Q: What does ωB97M-V//ωB97X-D3(BJ) give for the unimolecular decomposition Fe(CO)<sub>5</sub>⁻ → CO + Fe(CO)<sub>4</sub>⁻ in vacuum (remark: not checked against measurements; the double hybrid and the other functionals disagree)?
A: The dissociation energy at 0 K is -0.01 eV.

Q: What does ωB97M-V//ωB97X-D3(BJ) give for the breakup of free GaH(OH<sub>2</sub>)⁻ (a cluster of weakly interacting fragments) into the GaH⁻ anion and neutral H<sub>2</sub>O (remark: not checked against measurements)?
A: The dissociation energy at 0 K is 0.42 eV.